Computed values

Formula; Space group; Case; Theory; Remark; Result
CCC* on Ir(211); -; -; rev-vdW-DF2; -; "shortest C–Ir bond length between adsorbate and surface 1.91 angstrom; longest C-C bond length in the adsorbate 1.41 angstrom"
vacuum-separated Hf0.5Zr0.5O2 (111) slab containing 5 cation planes and constructed from the non-centrosymmetric orthorhombic structure (space group Pca2_1); -; P ∥ c, alternating Hf/Zr planes, 2 × (OH⁻ on the P+ face, H⁺ on the P− face) adsorbed per 45 Å²; r2SCAN on r2SCAN+rVV10 geometries; "not checked against measurements; includes the effect of the field from its faces' net charge; it may have no barrier to the lower form; only metastable"; "surface excess energy per unit area relative to the parent crystal and gaseous H2O at 0 K, averaged over both sides 0.798 J/m2; relative energy ΔE taking the bulk m-phase (P21/c) and isolated H2O at 0 K as zero 280.8 meV per cation; formation energy per pair of surface charges from the clean film and H2O (negative when energetically favoured) -1.743 eV"
Si0.5Ge0.5(100)-p(2×2) (clean, asymmetric-dimer model); -; "surface Ge atom (bonded to 2 Si and Ge, and to Si of the adsorbate; 0.5 Å below the adsorbate-free surface's top heavy atom) beside reacted SiH2I2 (split into H2ISi (on Ge and Si) and I (on Si)), adsorbate coverage of 0.82 per nm²"; PBEsol ΔSCF on r2SCAN+rVV10 geometries; "its lab check passed, but had no case like this; one random arrangement of the alloy; a 3p hole stands in for the 3d one; other products may be lower"; "Ge 3d5/2 binding energy (referenced to the vacuum level of the adsorbate-free surface, calibrated to one measured line) 34.21 eV; ΔBE(Ge 3d5/2) vs. the substrate peak 0.29 eV"
amorphous InGaZnO4; -; "Zn atom (bonded to 4 O; 2.49 Å from the defect) at interstitial H (charge -1; as a hydroxyl; nearest metals Zn at 2.3 Å, In at 2.4 Å, Zn at 2.4 Å, Zn at 2.5 Å and Zn at 2.8 Å)"; LAK on r2SCAN geometries; "such values missed their lab check; a learned potential made the glass; it may ionize in a larger cell; metals trap two of the electrons, and in HSE06 such forms are almost never as stable as charge +1; includes a lasting rearrangement of the glass"; ⁶⁷Zn NMR quadrupolar coupling parameter C_Q -21.2 MHz
amorphous WO3 slab with a surface OH density of 4.1 per nm², modeling the native oxide on tungsten; -; reaction O-H* + RuCp2 → O-Ru(C5H5)* + CpH (RuCp2 = bis(cyclopentadienyl)ruthenium), in-plane cell area 1.46 nm²; rev-vdW-DF2//r2SCAN+rVV10; "not checked against measurements; one patch of a glass that a learned potential made; other bonds change too"; "ΔE, separated reactants → separated products 0.34 eV; ΔE_des (gaseous product) 0.33 eV"
wz-AlN:Ca,Ti with 12.5% Ca and 12.5% Ti as percentages of all cation sites; -; relaxed lattice parameters and positions (zero stress), one Al36Ca6Ti6N48 SQS, no configurational averaging; HSE06; the same calculation in r2SCAN+rVV10 missed its lab check; kt² 9.2 %
Cu monomer on Ru(0001) with a quarter of the first-layer atoms replaced by Ni; -; -; PBEsol; "not checked against measurements; the added element's arrangement is assumed"; lowest-barrier direction's hop activation energy 0.149 eV
Ru vacancy on Ru/Si-terminated Pnma Ru2Si(100); -; most stable termination, unreconstructed; RPBE; "not checked against measurements; a lower form of the defect may exist; may depend on the cell's size; may include the magnetism of the slab's underside; uses lower magnetic states in which it wasn't relaxed; this ideal face wouldn't be stable in equilibrium"; E_f^eff at 300 °C (relative to stoichiometric bulk) -0.47 eV
amorphous 1:1:4 indium-gallium-zinc oxide; -; O atom (bonded to 1 In and 2 Zn at 1.86 to 1.97 Å), pristine structure from quench run 1; r2SCAN; "such values missed their lab check; a learned potential made the glass"; "C_Q(¹⁷O) 4.42 MHz; η (EFG) 0.46"
TiSi2; No. 70; freestanding 2.34-nm-thick (001)-oriented thin film, 11-atomic-layer slab, current in the [1-10] direction at 300 K, axes chosen so that a < b < c; PBEsol on rescaled r2SCAN geometries; not checked against measurements; "G_ball/W 12.6 G₀/nm; conductance per unit cross-section in the ballistic limit 0.420 ×10¹⁵ S/m²; bulk-normalized ballistic conductance per area 0.672; fraction of bulk conductivity at the same constant scattering time 0.450"
clean (110) surface of tungsten; -; "reaction MoOF4 → MoOF3* + F* at a full inhibitor layer of acetylacetone (enol) (bound by Hacac → C5H7O2* + ½ H2; 2.7 per nm²), supercell area 1.48 nm², p_gas = 10 Pa"; transition-state theory on rev-vdW-DF2//r2SCAN+rVV10; "not checked against measurements; other bonds change too; the adsorbed precursor is ionized, so this holds only at about one per cell; with estimated vibrations"; "log10 of the forward rate constant from the adsorbed state (s⁻¹) at 400 °C 9.5; log10 of the one-way (forward) rate per site in s⁻¹ at 400 °C, with no reverse reaction 3.5"
[MoOF3(OH)2]²⁻ dissolved in water; -; octahedrally coordinated, doublet spin state; B3LYP-D4/C-PCM with no outer waters; -; "O–H bond length of the H with the most positive partial charge 0.970 angstrom; ZPE 89.2 kJ/mol; Mo coordination number 6"
a-TiO2; -; reaction Ti-O + H2 → Ti-H + H-O of one molecule with one Ti-O bond, attack at the Ti of one TiO5 unit, 1.82 Å bond picked for low final-state energy, leaving O shared by 2 Ti with a bridging angle of 146°; r2SCAN+rVV10; "a learned potential made the glass; other bonds change too"; zero-point vibrational energy correction for the pre-reactive complex with respect to the separated molecule and glass 0.22 eV
a-SiO2 slab with 4.1 surface OH per nm²; -; "reaction [C6H5N]H* + MoO2Cl2 → [C6H5N]MoO2Cl* + HCl at a full inhibitor layer of aniline (bound by aniline + OH* → C6H6N* + H2O; 3.4 per nm²), supercell area 1.45 nm², p_gas = 10 Pa"; transition-state theory on HSE06-D3(BJ)//r2SCAN+rVV10; "not checked against measurements; one patch of a glass that a learned potential made; the slab has a lower form; with estimated vibrations"; "common logarithm of the net per-site reaction rate in s⁻¹ at 250 °C, competition from other reactions ignored -11.7; common logarithm of the net per-site reaction rate in s⁻¹ at 400 °C, competition from other reactions ignored -9.2; common logarithm of the net per-site reaction rate in s⁻¹ at 550 °C, competition from other reactions ignored -7.5"
aqueous cleavage of the P-O bond of [PH(O)2-OCH2CH3]⁻ by acid hydrolysis with H3O⁺; -; with 3 extra water molecules treated explicitly, 1 mol L⁻¹ etchant, direct pathway involving no adduct; ωB97M-V/C-PCM//B3LYP-D4; this method missed its lab check; "largest free energy barrier at 25 °C measured from the reactants or any preceding minimum 100.2 kJ/mol; lg(k/s⁻¹) per bond from Eyring theory at 25 °C and c(etchant) = 1 mol/L -4.8"
clean TiN (100) facet; -; "reaction Ru(tmm)(CO)3 → Ru(tmm)(CO)2* + CO* (Ru(tmm)(CO)3 = tricarbonyl(trimethylenemethane)ruthenium) at a full inhibitor layer of pyridine (bound by pyridine → C5H4N* + ½ H2; 4.5 per nm²), supercell area 1.78 nm², p_gas = 10 Pa"; transition-state theory on r2SCAN+rVV10; "not checked against measurements; a by-product's leaving isn't counted; an unconfirmed saddle; its electronic state is in doubt; the product can fall back, so it assumes a further step that takes 1 s; the top may be a constrained point on the way into the layer; with estimated vibrations"; "common logarithm of the net per-site reaction rate in s⁻¹ at 150 °C, competition from other reactions ignored -26.0; common logarithm of the net per-site reaction rate in s⁻¹ at 250 °C, competition from other reactions ignored -23.6; common logarithm of the net per-site reaction rate in s⁻¹ at 350 °C, competition from other reactions ignored -22.0"